First-principles data

| crystal | symmetry | case | functional | result |
|---|---|---|---|---|
| orthorhombic ordered Zr0.25Ti1.75N | Amm2, #38 | uniaxial [001] strain of -3%, laterally clamped | PET-MAD-S 1.6 (machine-learned potential) | energy relative to the unstrained cell 15.31 meV/atom; uniaxial stress, positive in tension -13.35 GPa |
| monoclinic SnZnS2 | Pm, #6 | uniaxial strain ε = +1% along [100] | rVV10 | volume 26.1 Å³ per atom |
| CsTlI3 | Fm-3m | - | PBE | volume 49.7 Å³ per atom |
| orthorhombic Mg2BiSb3O12 | Cmm2, #35 | - | PBEsol | calculated band gap 0.52 eV |
| hexagonal FeSbSe4 | P-6m2, #187 | - | PBE | net moment 0.31 μB per atom |
| PbCo2TiO6 | R3 | - | PBEsol | density 7.380 g/cm³; mean distance to the nearest neighbour 1.957 Å; lattice constant a 5.146 Å; lattice constant c 13.80 Å; mean distance from the Co site to its 6 nearest neighbours 1.978 Å |
| L12 MnNi3 | - | - | PET-OMat-S (machine-learned potential) | longitudinal speed of sound in a polycrystal 5.917 km/s; transverse speed of sound in a polycrystal 3.257 km/s; elastic Debye temperature 482.4 K |
| orthorhombic FeCoPtNi | Pmmm, #47 | (001) in-plane biaxial strain of -1.6% | PW91 | calculated band gap 0.00 eV |
| monoclinic Al2GeSiO7 | Cm, #8 | - | PBEsol | calculated smallest direct gap 3.269 eV |
| cubic CdF2 | Fm-3m, #225 | lattice fixed to that of HgF2 | PBE | mean distance to the nearest neighbour 2.447 Å; mean distance from the Cd site to its 8 nearest neighbours 2.447 Å |
| rhombohedral MnS | R-3m, #166 | - | PBE | calculated band gap 0.72 eV |
| alpha-cristobalite GeO2 | P41212 | +2.4% biaxial strain in the (001) plane, other dimensions held | LDA | energy relative to the unstrained cell 2.527 meV/atom; mean in-plane stress, positive in tension 1.192 GPa |